[PET-OMat-S (machine-learned potential)] Ti3IrSi4 in Pm, #6, -0.8% isotropic strain within the (001) plane: E_strain = 1.347 meV/atom, ⟨σ∥⟩ (tension positive) = -1.827 GPa
[SevenNet-0 (machine-learned potential)] PbSiGe2 in P-4m2, #115, -3% uniaxial deformation along [110], cell otherwise fixed (remark: doubtful: it relaxed to a cell whose proportions differ from the given one's by over 8%): E_strain = 4.419 meV/atom, uniaxial stress (tension positive) = -1.763 GPa
[PBEsol] AgCoO2 in R-3m, #166, strained +4.5% in shear between [0001] and [11-20]: E_strain = 1.561 meV/atom, shear stress component = 1.042 GPa
[MEAM (force field)] Fe3Ni5 in Pmm2, -1% biaxial strain in the (001) plane: E_strain = 2.084 meV/atom, ⟨σ∥⟩ (tension positive) = -2.953 GPa
[r2SCAN] BaSr2Ge3O9 in P4/mmm, #123, +1.5% isotropic strain within the (110) plane: E_strain = 6.030 meV/atom, ⟨σ∥⟩ (tension positive) = 5.917 GPa
[PET-OMAD-S (machine-learned potential)] anti-Ruddlesden-Popper Ca4P2O, +1.5% isotropic strain within the (110) plane: E_strain = 3.883 meV/atom, ⟨σ∥⟩ (tension positive) = 1.907 GPa
[rigid-ion Morse (force field)] SnGeSi2O8 in P2/m, #10, +1.5% isotropic strain within the (001) plane: E_strain = 5.935 meV/atom, ⟨σ∥⟩ (tension positive) = 6.636 GPa
[EAM (force field)] WMo2 in C2/m, -2% biaxial strain in the (001) plane: E_strain = 20.76 meV/atom, ⟨σ∥⟩ (tension positive) = -10.85 GPa
[r2SCAN] Sc8InGaAl2N12 in P-1, #2, -3% isotropic strain within the (001) plane: E_strain = 34.02 meV/atom, ⟨σ∥⟩ (tension positive) = -17.65 GPa
[PET-OMAD-S (machine-learned potential)] AgIn2Sn2 in I4/mmm, #139, +2% uniaxial deformation along [110], cell otherwise fixed: E_strain = 1.718 meV/atom, uniaxial stress (tension positive) = 1.129 GPa
[PET-OMat-S (machine-learned potential)] BaCuF4 in Cmc21, #36, +2% uniaxial deformation along [100], cell otherwise fixed: E_strain = 1.284 meV/atom, uniaxial stress (tension positive) = 1.302 GPa
[CHGNet 0.3.0 (machine-learned potential)] tetragonal MoO2, ε_[001] = +2.4%, uniaxial: E_strain = 3.571 meV/atom, uniaxial stress (tension positive) = 3.353 GPa